Calculated properties

- Ge dangling bond back-bonded to three Ge atoms near the GeO2/Ge(001) interface, 0.9 Å into the Ge from interface 1, total charge 0, reaction: Ge-F + H2O → Ge-OH + HF: HISS (remark: one path at one site in one model; an end point may not be fully relaxed; not checked against measurements) initial-state energy relative to the isolated neutral passivated site and gas-phase H2O -0.13 eV, E_final − [E(isolated neutral passivated site) + E(H2O, gas)] -0.01 eV
- an As dangling bond (backed by one As, one Ga and one In) near the interface of Al2O3 on As-terminated In0.5Ga0.5As(001), 1.4 Å into the In0.5Ga0.5As from interface 2, the lower As-terminated (001) face of In0.5Ga0.5As against Al2O3, total charge 0, reaction: As-H + H2O → As-OH + H2: RPBE (remark: one path at one site in one model; an end point may not be fully relaxed; may include a change elsewhere in the stack; the path dips below its start; not checked against measurements) initial-state energy relative to the isolated neutral passivated site and gas-phase H2O 0.08 eV